Calculated properties

1. Ta3Mo13 in Pm-3m, no. 221: MACE-MPA-0 (machine-learned potential) enthalpy of formation -0.09 eV atom⁻¹
2. Ti3ZnAl in Cmcm, no. 63: hybrid DFT (HSE06) (remark: doubtful: it includes the strain energy of another functional's geometry) enthalpy of formation -0.24 eV atom⁻¹
3. TaNb2C2 in R-3m, no. 166: DFT (r2SCAN) enthalpy of formation -0.70 eV atom⁻¹
4. InGa5PAs5 in Cm: DFT (PBEsol) enthalpy of formation -0.29 eV atom⁻¹